Calculated properties

At the LAK ΔSCF on r2SCAN geometries level, the O atom (of those within 4 Å) whose 1s level changes most at an O vacancy holding one H (charge -1; with two electrons trapped on metals) in amorphous In-Ga-Zn oxide (In:Ga:Zn = 1:1:2) (remark: not checked against measurements; a learned potential made the glass; without the cell's charged background, about 0.2 eV higher per unit of positive charge; most sites may ionize in a larger cell; most sites include a lasting rearrangement of the glass; most sites are probably less stable than at charge +1) shows a mean shift in O 1s core-electron binding energy (ΔCEBE) across 13 sites, measured from the oxygen average in the defect-free film of -0.24 eV, a lowest O 1s core-level shift among 13 sites, relative to the mean O 1s binding energy of the defect-free film of -1.41 eV and an O 1s BE shift vs. the defect-free film's O mean (highest of 13 sites) of 0.68 eV.